Computed values

| compound | case | functional | remark | result |
|---|---|---|---|---|
| vacuum-separated ZrO₂ (001) slab containing 2 cation layers and constructed from the monoclinic structure (space group P21/c) | with 2 × (O replaced by 2 F) on each face per 27 Å² cell | r²SCAN+rVV10 | not checked against measurements | separation of cation layers 1 and 2 (layer 1 outermost, mean of the two faces) 2.644 angstrom |
| vacuum-separated HfO₂ (010) slab containing 6 cation layers and constructed from the monoclinic structure (space group P21/c) | 2×1 cell, bare | r²SCAN+rVV10 | not checked against measurements | separation of cation layers 1 and 2 (layer 1 outermost, mean of the two faces) 2.380 angstrom; separation of cation layers 2 and 3 (layer 1 outermost, mean of the two faces) 2.642 angstrom; separation of cation layers 3 and 4 (layer 1 outermost, mean of the two faces) 2.571 angstrom |